We ran r²SCAN+D3(BJ) on Hf2ZrSnS8 [P1] (Cm order) and found that its calculated band gap is 0.94 eV.